DFT results

crystal  space group  system  experiment  method  remark  result
HgLiO4P  #113  -  -  r2SCANh  without LO-TO splitting  highest Γ-point phonon frequency 1086 cm^-1
Cr4FeLiO8  #216  -  -  r2SCAN+U  -  formation energy from the elements -2.29 eV/atom
Mn5ZnGa4  P-1  -  -  r²SCAN  -  maximum on-site magnetic moment 3.49 Bohr magnetons; spontaneous magnetization 0.00 T; absolute DOS spin polarization at E_F 0.00 %; energy of the lowest non-ferromagnetic order relative to the ferromagnetic state -34 meV per magnetic atom
Pr2MoB2O9  P-1  -  -  r2SCAN+rVV10  -  bulk modulus K 90 GPa
Ag2CdGeSe4  #7  carriers: electrons  -  HSE06  -  minimum vertical separation between the two lowest conduction bands near the CBM (HSE06, up to 5 eV) 1.09 eV
RbIn  P4/nmm  -  -  r2SCAN+rVV10  -  average volume per atom 45.2 Å³ per atom
AgGaMgSe3  #9  temperature: 300  -  r²SCAN  -  κ_L along c at 300 K (r2SCAN-BTE) 1.52 W m-1 K-1
Cd3STe2  #156  -  -  strained cells' stresses (r2SCAN)  -  longitudinal elastic stiffness given to AMSET 64 GPa
h-boron nitride  -  (0001) facet  -  r2SCAN+rVV10  -  ionization potential 6.09 eV
C2Cs2O6Sr  #166  (0001) facet  -  r²SCAN  -  ionization potential 3.73 eV
thorium diselenide  #62  -  -  r2SCAN+rVV10  -  G-modulus 33 GPa; tensile modulus 87 GPa
Li3Bi2(BO3)3  P21/c  -  -  r2SCANh  -  computed energy gap 4.65 eV
Cu2Fe5Li5O12  #44  window: 150 245  -  r2SCAN+U+rVV10  -  integrated molar absorption coefficient of the strongest IR line from 150 to 245 cm⁻¹ 1316 km/mol per formula unit; integrated infrared intensity per unit volume over the 150–245 cm⁻¹ region 17.07 km/mol per Å³; strongest IR line intensity at 150–245 cm⁻¹ normalized to the sum over the entire spectrum 7 %; maximum phonon frequency ω_max at the Gamma point (no NAC) 626 cm^-1
D019 MgCd3  P63/mmc  -  formation enthalpy -20.8 kJ/mol for MgCd3 (298 K)  r²SCAN  -  formation energy from the elements -0.06 eV/atom
cadmium selenate  #31  -  -  r2SCAN+rVV10  -  calculated density 5.36 g/cm³; E_hull (compound itself excluded from the hull) -30 meV/atom; cohesion energy 3.60 eV/atom
AsCdPSi  #9  -  -  r²SCAN  -  magnetic moment per atom 0.00 μB/atom
Cu2Ga2Se3Te  #5  -  -  AMSET without the carriers' screening of phonons (r2SCAN's bands fitted to HSE06's, with spin-orbit coupling)  -  μ_e (n = 10¹⁹ cm⁻³, 600 K, AMSET) 274 cm² V⁻¹ s⁻¹
Ca5Sn2  #66  -  -  r²SCAN  -  bulk modulus K 31 GPa
Co2Pd  #62  -  -  r²SCAN  -  average volume per atom 12.4 Å³ per atom
Cs4In2S5  #2  -  -  HSE06  -  computed smallest direct gap 3.28 eV
F12Hg4K3  #204  -  -  r2SCAN+rVV10  -  calculated density 5.66 g/cm³; E_hull (compound itself excluded from the hull) 31 meV/atom; cohesion energy 2.88 eV/atom; D(E_F) 0.29 per eV per atom
GeMg2S4  #82  -  -  r²SCAN  -  calculated density 2.59 g/cm³; E_hull (compound itself excluded from the hull) 87 meV/atom; cohesion energy 3.80 eV/atom
Al15Au3Cu2La5  #107  -  -  r²SCAN  -  G-modulus 55 GPa; tensile modulus 137 GPa
SnGeTe2  R3m  -  -  r2SCAN+rVV10  -  magnetic moment per atom 0.00 μB/atom